First-principles data

Au2Mo2O7 (space group P-1) by DFT-HSE06 → lowest optical phonon at the zone centre (negative if imaginary) 33.89 cm⁻¹
TaRh2Co (space group Ama2) by DFT-r2SCAN → lowest optical phonon at the zone centre (negative if imaginary) 94.59 cm⁻¹
SrCuMg2F8 (space group Cmmm) by MACE-MPA-0 (machine-learned potential) → lowest optical phonon at the zone centre (negative if imaginary) 62.32 cm⁻¹
Sc4GeSe3 (space group Cmmm) by HISS → lowest optical phonon at the zone centre (negative if imaginary) 97.10 cm⁻¹
ZrTa2Ti3Sn3 (space group Amm2) by PET-MAD-S 1.6 (machine-learned potential) → lowest optical phonon at the zone centre (negative if imaginary) 79.47 cm⁻¹
AuBe5-type UNi5, +4.5% biaxial strain in the (111) plane, other dimensions held by PET-OMat-S (machine-learned potential) → lowest optical phonon at the zone centre (negative if imaginary) 59.42 cm⁻¹
Li4HfS4 (space group I-42m) by DFT-r2SCAN → lowest optical phonon at the zone centre (negative if imaginary) 119.7 cm⁻¹
ordered Ba0.5Sr0.25Ca0.25Te (space group P2/m) by DFT-PBEsol → lowest optical phonon at the zone centre (negative if imaginary) 43.55 cm⁻¹
MgCo4In3 (space group P4/mmm) by MACE-MPA-0 (machine-learned potential) → lowest optical phonon at the zone centre (negative if imaginary) 91.36 cm⁻¹
COSe (space group R3m), +3% biaxial strain in the (10-10) plane by DFT (LDA) → lowest optical phonon at the zone centre (negative if imaginary) 88.19 cm⁻¹
Ag2ZnSiS4 (space group I-4) by PET-MAD-S 1.6 (machine-learned potential) → lowest optical phonon at the zone centre (negative if imaginary) 28.14 cm⁻¹
hcp cobalt (space group P63/mmc) by DFT-PBEsol → lowest optical phonon at the zone centre (negative if imaginary) 161.6 cm⁻¹
C4H2N2O4 (space group P21/c), at 1.5 GPa by r2SCAN+D3(BJ) → lowest optical phonon at the zone centre (negative if imaginary) 95.14 cm⁻¹
Cu3AsSe4 (space group P-43m) by vdW-DF-C09 → lowest optical phonon at the zone centre (negative if imaginary) 47.74 cm⁻¹
Ti6Ge2Ta (space group P-62m) by PET-MAD-S 1.6 (machine-learned potential) → lowest optical phonon at the zone centre (negative if imaginary) 93.78 cm⁻¹
PbHg3S2Se2 (space group Fmm2) by DFT-PBEsol → lowest optical phonon at the zone centre (negative if imaginary) 17.19 cm⁻¹
B2Al3As4Sb (space group Imm2) by DFT-PBEsol → lowest optical phonon at the zone centre (negative if imaginary) 50.37 cm⁻¹
BaAuRhP2 (space group I-4m2) by PET-OMat-S (machine-learned potential) → lowest optical phonon at the zone centre (negative if imaginary) -40.49 cm⁻¹
nickel disilicide (space group Fm-3m) by DFT-PBEsol → lowest optical phonon at the zone centre (negative if imaginary) 310.6 cm⁻¹
Au3Cu3Sn2 (space group Pmmm) by PET-OMat-S (machine-learned potential) → lowest optical phonon at the zone centre (negative if imaginary) 35.59 cm⁻¹
MgSn2PbTe4 (space group P2/m) by PET-MAD-S 1.6 (machine-learned potential) → lowest optical phonon at the zone centre (negative if imaginary) 28.04 cm⁻¹
AuAlS2 (space group P42/m) by DFT (LDA) (remark: doubtful: it relaxed to a cell whose proportions differ from the given one's by over 8%) → lowest optical phonon at the zone centre (negative if imaginary) 45.52 cm⁻¹
GaInO3 (space group R3m) by DFT-PBEsol → lowest optical phonon at the zone centre (negative if imaginary) 88.11 cm⁻¹
Ca2AlO4 (space group I4/mmm) by SevenNet-l3i5 (machine-learned potential) → lowest optical phonon at the zone centre (negative if imaginary) 140.6 cm⁻¹